First-principles data

We ran r²SCAN+rVV10 on a two-layer NbSe₂I₂ slab (remark: this method failed a lab check: work of separation) and found that its work of adhesion is 0.22 J/m².
When Ag(111) on SrMoO4(112) (scheelite structure) is calculated with r²SCAN+rVV10 (remark: this method failed a lab check: a work of adhesion's change between two substrates), the interfacial work of separation is 0.58 J/m², the work of adhesion (limited to the metal's work of cohesion) is 0.58 J/m² and the contact angle θ is 122 deg.
We ran r²SCAN+rVV10 on orthorhombic CoGe₂(110) on tetragonal PdSe(001) and found that its shortest distance across the interface is 2.29 Å and its dipole-induced potential shift at the interface is -0.66 eV.
We ran r²SCAN+rVV10 on a Co(0001)/C49-type TiSi₂(111) stack (remark: this method failed its lab check) and found that its interfacial work of separation is 3.79 J/m², its work of adhesion (limited to the metal's work of cohesion) is 3.79 J/m² and its contact angle θ is 61 deg.
We ran r²SCAN+rVV10 on P41212 TeO2(110) on Fm-3m NiSi2(111) (remark: this method missed its lab check) and found that its film-normal component of the film material's bulk static dielectric tensor is 21.1 and its surface-normal component of the film material's bulk electronic dielectric tensor is 5.02.
We ran DFT-r2SCAN on Sn in place of Si at the interface of C54-TiSi2(311) on Si(111) (1.3×10¹⁴ per cm²) (remark: the contact is strongly strained; an idealized interface; this method failed its lab check) and found that its interface segregation energy E_seg with respect to bulk Si is -0.50 eV, its E_seg (bulk C54-TiSi₂ → interface) is -0.83 eV and its solution energy difference of the dopant, C54-TiSi₂ minus Si is 0.33 eV.
When a-SiO₂/largely crystalline HfO₂ with a layer of (Sn,Ga)O_x, Sn:Ga = 75:25 is calculated with r²SCAN with HSE06's opening (remark: a learned potential made the glass), the computed band gap of the slab is 3.740 eV.
When an ErSb contact to InGaAs₂(110) is calculated with r²SCAN with HSE06 band edges (remark: this method failed a lab check: a barrier's change between two contacts on one III–V crystal; this method failed a lab check: a barrier's change between two nitrides or other such compounds on Si or Ge; 4f levels left out), the electron barrier height is -0.09 eV and the hole barrier height is 0.61 eV.
We ran HSE06+SOC on the ZnTe/AlSb interface (substrate: GaSb(110)) and found that its VBO (ZnTe − AlSb) is -0.457 eV, its computed band gap of ZnTe is 1.953 eV and its computed band gap of AlSb is 1.433 eV.
When Pm-3n Mo3Ga(100) on Pmc21 AlGaN2(010) [wurtzite (10-10)] is calculated with r²SCAN+rVV10, the shortest distance across the interface is 2.01 Å and the dipole-induced potential shift at the interface is -0.09 eV.
We ran r²SCAN+rVV10 with HSE06 band edges on SiO₂(100) (I4̄2d) covered by stannite Cu₂CdGeTe₄(110) and found that its VBO (Cu₂CdGeTe₄ − SiO₂) is 4.05 eV and its CBO (Cu₂CdGeTe₄ − SiO₂) is -3.25 eV.
We ran DFT-r2SCAN on Cl as an interstitial at the interface of GeO2 on Ge(001) (1.55×10¹⁴ per cm²) (remark: another sort of site lies lower; a nearly equal site gives another shift; energies inside the oxide are probably several eV too high; an idealized interface; this method failed its lab check) and found that its energy change on moving from the main interface site to an interstitial site in the bulk of germanium is 2.01 eV, its energy of the dopant on an interfacial O site with respect to the main interface site is -0.17 eV, its energy of an interstitial at the interface relative to the main interface site is 0.00 eV, its energy change on moving from the main interface site to an interstitial site in the interior of GeO₂ is 1.08 eV and its energy for O-site substitution in the GeO₂ interior with respect to the main interfacial site is 0.13 eV.
We ran r²SCAN+rVV10 on I41/amd BaCu2O2(100) on R-3m Sb2Te3(0001) and found that its interfacial work of separation is 0.53 J/m², its shortest distance across the interface is 2.52 Å and its dipole-induced potential shift at the interface is -0.79 eV.
When cubic Si(100) on rhombohedral Ba₂NF(101̄4) is calculated with r²SCAN+rVV10, the interfacial work of separation is 2.82 J/m², the shortest distance across the interface is 1.71 Å and the dipole-induced potential shift at the interface is 3.34 eV.
We ran dielectric-dependent PBE0 on a-Ho₀.₇Tb₀.₃O₁.₅ deposited on GaN (remark: a learned potential made the glass; 4f levels left out) and found that its computed insulator band gap is 5.635 eV.
When tellurium replacing silicon at the interface of C54 TiSi₂(010) on Si(001) (1.35×10¹⁴ cm⁻²) is calculated with DFT-r2SCAN (remark: a nearly equal site gives another shift; an idealized interface; this method failed its lab check), the electron Schottky barrier height is 0.25 eV and the hole barrier height is 0.53 eV.
We ran r²SCAN with HSE06 band edges on a CaSi contact to AlP(001) (remark: this method failed a lab check: a barrier's change between two contacts on one III–V crystal; this method failed a lab check: a barrier's change between two nitrides or other such compounds on Si or Ge) and found that its electron barrier height is 0.51 eV and its hole barrier height is 1.75 eV.
When a-SiO₂ with a Ru₃Zn overlayer is calculated with DFT-r2SCAN (remark: a learned potential made the glass), the Φ_m,eff is 4.115 eV, the Φ_m of the separated electrode is 4.301 eV and the unrelaxed work of separation is 0.522 J/m².
When a NiSi contact to diamond(001) is calculated with r²SCAN with HSE06 band edges (remark: this method failed its lab check), the electron barrier height is 4.56 eV and the hole barrier height is 0.74 eV.
When a VH₂ contact to 4H-SiC(0001̄) is calculated with r²SCAN with HSE06 band edges (remark: this method failed its lab check), the electron barrier height is 0.99 eV and the hole barrier height is 2.15 eV.
When Si→As substitution at the NiSi₂/Si(111) interface (type A) (1.95×10¹⁴ cm⁻²) is calculated with DFT-r2SCAN (remark: an idealized interface; this method failed its lab check), the energy for Si-site substitution in the NiSi₂ interior with respect to the main interfacial site is 0.87 eV.
We ran r²SCAN with HSE06 band edges on Ni on Ga2AsSb(001) (remark: this method failed a lab check: a barrier's change between two contacts on one III–V crystal; this method failed a lab check: a barrier's change between two nitrides or other such compounds on Si or Ge) and found that its electron barrier height is 0.17 eV and its hole barrier height is 0.24 eV.
When a Rh(111)/ReO₃(110) stack is calculated with r²SCAN+rVV10, the interfacial separation is 1.72 Å.
When Pm-3m CoAl(100) on R-3 La4Ti3O12(0001) is calculated with r²SCAN+rVV10 (remark: this method failed a lab check: work of separation), the interfacial work of separation is 2.17 J/m².